DFT results

Hf2TiSe5S in Cm / rVV10 (remark: doubtful: the cell and its end members may not have kept one structure) / alloy formation enthalpy from the C2/m parent compounds Hf2TiS6 and Hf2TiSe6 6.172 meV atom⁻¹
Hf2TiSeS5 in Cm / rVV10 (remark: doubtful: the cell and its end members may not have kept one structure) / alloy formation enthalpy from the C2/m parent compounds Hf2TiS6 and Hf2TiSe6 2.997 meV atom⁻¹